First-principles data

| Compound | Space group | System | measured | Method | Bulk modulus K [GPa] |
|---|---|---|---|---|---|
| trigonal WCoGe | P3112, No. 151 | - | - | MACE-MPA-0 (machine-learned potential) | 239 |
| orthorhombic ordered In0.5Sc0.5N | Pna21, No. 33 | - | - | PET-OMAD-S (machine-learned potential) | 137 |
| In5P3Sb2 | Cm | - | - | MACE-MPA-0 (machine-learned potential) | 53 |
| NiAs-type aluminium phosphide | P63/mmc, No. 194 | - | AlP (F-43m): bulk modulus 95 GPa | PET-OMAD-S (machine-learned potential) | 110 |
| rhombohedral InBPSb | R3m, No. 160 | at 3 GPa | - | optB88-vdW | 81 |
| hexagonal GdNi2Si3 | P6/mmm, No. 191 | - | - | PET-OMat-S (machine-learned potential) | 132 |
| blue gold (AuIn2) | - | - | - | DFT (LDA) | 79 |
| tetragonal SrHfSb2Te2 | P4mm, No. 99 | - | - | DFT (PBEsol) | 59 |
| trigonal SbTe | P-3m1, No. 164 | - | - | DFT (LDA) | 45 |
| InGaN2 | P-4m2 | - | - | DFT (PBEsol) | 159 |
| LuScSi2O7 | C2 | - | - | DFT (PBEsol) | 157 |
| hexagonal ordered Ta0.5Nb0.5C | P-6m2, No. 187 | - | - | PET-OMat-S (machine-learned potential) | 270 |